harmonic transition-state theory on optB88-vdW//rev-vdW-DF2 run on decomposition of an adsorbed C6 chain to adsorbed CCCC and adsorbed C2 on silicon-terminated TaSi2(10-12), chain-C6: a chain of bare carbon atoms (remark: the same calculation in rev-vdW-DF2 missed its lab check on barriers) finished: log10 of the forward rate constant in s⁻¹ (200 °C) = -0.5, log10 of the forward rate constant in s⁻¹ (300 °C) = 2.0, log10 of the forward rate constant in s⁻¹ (400 °C) = 3.7, log10 of the backward rate constant in s⁻¹ (300 °C, per site at unit coverages) = 2.0
harmonic transition-state theory on r²SCAN+rVV10//rev-vdW-DF2 run on the reaction Al(CH3)Br2* → Al(CH3)Br* + Br* on Al-terminated γ-TiAl(110) (remark: the same calculation in rev-vdW-DF2 missed its lab check on barriers; the slab's lower magnetic state isn't used) finished: log10 of the forward rate constant in s⁻¹ (200 °C) = 11.1, log10 of the forward rate constant in s⁻¹ (300 °C) = 11.4, log10 of the forward rate constant in s⁻¹ (400 °C) = 11.6, log10 of the backward rate constant in s⁻¹ (300 °C, per site at unit coverages) = 12.0, log10 of the reaction probability per collision from the gas (300 °C) = 0.0
harmonic transition-state theory on RPBE//rev-vdW-DF2 run on the reaction HCOOH* + Cl* → HCOO* + HCl* on Mo(110) precovered with 8.0 Cl per nm², 1.12 nm² cell (remark: the layer rearranges into a higher form than its reference, and a lower one may exist; the barrier may be far too high, as the path may not begin at the reactant's lowest pose; may be too fast, as any rise to the separated fragments isn't counted) finished: log10 of the forward rate constant in s⁻¹ (200 °C, per site at unit coverages) = 8.5, log10 of the forward rate constant in s⁻¹ (300 °C, per site at unit coverages) = 9.6, log10 of the forward rate constant in s⁻¹ (400 °C, per site at unit coverages) = 10.3
harmonic transition-state theory on optB88-vdW//rev-vdW-DF2 run on the reaction cyclo[C(O)CCHCH2CCHCHCH2]* → cyclo[C(O)CCHCHCCHCHCH2]* + H* on Rh(211) (remark: the same calculation in rev-vdW-DF2 missed its lab check on barriers) finished: log10 of the forward rate constant in s⁻¹ (200 °C) = 6.6, log10 of the forward rate constant in s⁻¹ (300 °C) = 7.7, log10 of the forward rate constant in s⁻¹ (400 °C) = 8.4, log10 of the backward rate constant in s⁻¹ (300 °C, per site at unit coverages) = 4.2
harmonic transition-state theory on rev-vdW-DF2 run on cyclo[CCCH2CH2CCCH2CH2]_ad + O_ad → cyclo[CCCH2CH2CCCH2CH]_ad + OH_ad on the (211) surface of Ir (remark: this method missed its lab check on barriers) finished: log10 of the forward rate constant in s⁻¹ (200 °C, per site at unit coverages) = -2.3, log10 of the forward rate constant in s⁻¹ (300 °C, per site at unit coverages) = 0.4, log10 of the forward rate constant in s⁻¹ (400 °C, per site at unit coverages) = 2.3, log10 of the backward rate constant in s⁻¹ (300 °C, per site at unit coverages) = -1.5
harmonic transition-state theory on rev-vdW-DF2 run on SiClF2* → SiF2* + Cl* on the Si-terminated Mo5Si3(110) surface (remark: this method missed its lab check on barriers) finished: log10 of the forward rate constant in s⁻¹ (200 °C) = 9.7, log10 of the forward rate constant in s⁻¹ (300 °C) = 10.2, log10 of the forward rate constant in s⁻¹ (400 °C) = 10.6, log10 of the backward rate constant in s⁻¹ (300 °C, per site at unit coverages) = 4.5
harmonic transition-state theory on r²SCAN+rVV10//rev-vdW-DF2 run on cyclo[C(CHCH)CHCHCHCHCH]_ad + O_ad → cyclo[C(CHC)CHCHCHCHCH]_ad + OH_ad on the (10-15) surface of Ru (remark: the same calculation in rev-vdW-DF2 missed its lab check on barriers) finished: log10 of the forward rate constant in s⁻¹ (200 °C, per site at unit coverages) = 0.3, log10 of the forward rate constant in s⁻¹ (300 °C, per site at unit coverages) = 2.6, log10 of the forward rate constant in s⁻¹ (400 °C, per site at unit coverages) = 4.2, log10 of the backward rate constant in s⁻¹ (300 °C, per site at unit coverages) = 1.1
harmonic transition-state theory on optB88-vdW//rev-vdW-DF2 run on AlClF2* → AlClF* + F* on Al/Co-terminated CoAl(110) (remark: the same calculation in rev-vdW-DF2 missed its lab check on barriers) finished: log10 of the forward rate constant in s⁻¹ (200 °C) = 5.3, log10 of the forward rate constant in s⁻¹ (300 °C) = 6.6, log10 of the forward rate constant in s⁻¹ (400 °C) = 7.5, log10 of the backward rate constant in s⁻¹ (300 °C, per site at unit coverages) = 11.4, log10 of the reaction probability per collision from the gas (300 °C) = 0.0
harmonic transition-state theory on rev-vdW-DF2 run on reaction W((CH3)3CN)2* → W(CH3C(CH2)(CH3)N)((CH3)3CN)* + H* on W(110) (remark: this method missed its lab check on barriers) finished: log10 of the forward rate constant in s⁻¹ (200 °C) = 6.2, log10 of the forward rate constant in s⁻¹ (300 °C) = 7.1, log10 of the forward rate constant in s⁻¹ (400 °C) = 7.8
harmonic transition-state theory on rev-vdW-DF2 run on Mo(NH2)(CO)4* dissociation to Mo(NH)(CO)4* and H* on the Mo/N termination of β-Mo2N(001) (remark: this method missed its lab check on barriers; only an estimate, as no saddle converged) finished: log10 of the forward rate constant in s⁻¹ (200 °C) = 3.5, log10 of the forward rate constant in s⁻¹ (300 °C) = 5.4, log10 of the forward rate constant in s⁻¹ (400 °C) = 6.8, log10 of the backward rate constant in s⁻¹ (300 °C, per site at unit coverages) = 3.1
harmonic transition-state theory on RPBE//rev-vdW-DF2 run on MoO(OH)Br2* + H* -> MoOBr2* + H2O* step on the Si-terminated tetragonal MoSi2(112) slab (remark: the surface itself rearranges; only an estimate, as no saddle converged; further bonds break past the saddle) finished: log10 of the forward rate constant in s⁻¹ (200 °C, per site at unit coverages) = 4.1, log10 of the forward rate constant in s⁻¹ (300 °C, per site at unit coverages) = 5.8, log10 of the forward rate constant in s⁻¹ (400 °C, per site at unit coverages) = 7.0, log10 of the backward rate constant in s⁻¹ (300 °C, per site at unit coverages) = 9.8
harmonic transition-state theory on r²SCAN+rVV10//rev-vdW-DF2 run on the reaction AlH(N(CH3)2)* → AlH* + N(CH3)2* on Al/Ni-terminated NiAl(110) (remark: the same calculation in rev-vdW-DF2 missed its lab check on barriers) finished: log10 of the forward rate constant in s⁻¹ (200 °C) = 2.1, log10 of the forward rate constant in s⁻¹ (300 °C) = 3.9, log10 of the forward rate constant in s⁻¹ (400 °C) = 5.2, log10 of the backward rate constant in s⁻¹ (300 °C, per site at unit coverages) = 10.7
harmonic transition-state theory on r²SCAN+rVV10//rev-vdW-DF2 run on the reaction CoH(PF3)4* → Co(PF3)4* + H* on Co/Si-terminated CoSi(100) (remark: the same calculation in rev-vdW-DF2 missed its lab check on barriers; no saddle was found on the path; the slab's lower magnetic state isn't used) finished: log10 of the forward rate constant in s⁻¹ (200 °C) = 9.7, log10 of the forward rate constant in s⁻¹ (300 °C) = 10.4, log10 of the forward rate constant in s⁻¹ (400 °C) = 10.9, log10 of the backward rate constant in s⁻¹ (300 °C, per site at unit coverages) = 9.3, log10 of the reaction probability per collision from the gas (300 °C) = -0.3
harmonic transition-state theory on optB88-vdW//rev-vdW-DF2 run on CH3NH* dissociation to CH3N* + H* at the (111) surface of copper (remark: the same calculation in rev-vdW-DF2 missed its lab check on barriers) finished: log10 of the forward rate constant in s⁻¹ (200 °C) = 0.7, log10 of the forward rate constant in s⁻¹ (300 °C) = 2.9, log10 of the forward rate constant in s⁻¹ (400 °C) = 4.5, log10 of the backward rate constant in s⁻¹ (300 °C, per site at unit coverages) = 5.0
harmonic transition-state theory on RPBE//rev-vdW-DF2 run on the reaction CH3NH* → CH3N* + H* on Si-terminated C54-TiSi2(111) finished: log10 of the forward rate constant in s⁻¹ (200 °C) = 3.3, log10 of the forward rate constant in s⁻¹ (300 °C) = 5.0, log10 of the forward rate constant in s⁻¹ (400 °C) = 6.3, log10 of the backward rate constant in s⁻¹ (300 °C, per site at unit coverages) = 5.2
harmonic transition-state theory on rev-vdW-DF2 run on dissociation of Al(acac)Cl* into Al(acac)* and Cl* on Al/Ir-terminated IrAl(110), acac: acetylacetonate (remark: this method missed its lab check on barriers) finished: log10 of the forward rate constant in s⁻¹ (200 °C) = 5.7, log10 of the forward rate constant in s⁻¹ (300 °C) = 7.4, log10 of the forward rate constant in s⁻¹ (400 °C) = 8.6, log10 of the backward rate constant in s⁻¹ (300 °C, per site at unit coverages) = 9.3
harmonic transition-state theory on optB88-vdW//rev-vdW-DF2 run on the reaction RhCl3* + H* → RhCl2* + HCl* on Al/Rh-terminated RhAl(110) (remark: the same calculation in rev-vdW-DF2 missed its lab check on barriers; only an estimate, as no saddle converged) finished: log10 of the forward rate constant in s⁻¹ (200 °C, per site at unit coverages) = 6.3, log10 of the forward rate constant in s⁻¹ (300 °C, per site at unit coverages) = 7.5, log10 of the forward rate constant in s⁻¹ (400 °C, per site at unit coverages) = 8.4, log10 of the backward rate constant in s⁻¹ (300 °C, per site at unit coverages) = 11.0
harmonic transition-state theory on r²SCAN+rVV10//rev-vdW-DF2 run on CH3OH* dissociation to CH2OH* + H* at the (111) surface of nickel (remark: the same calculation in rev-vdW-DF2 missed its lab check on barriers) finished: log10 of the forward rate constant in s⁻¹ (200 °C) = 3.8, log10 of the forward rate constant in s⁻¹ (300 °C) = 5.4, log10 of the forward rate constant in s⁻¹ (400 °C) = 6.5, log10 of the backward rate constant in s⁻¹ (300 °C, per site at unit coverages) = 5.4, log10 of the reaction probability per collision from the gas (300 °C) = -4.4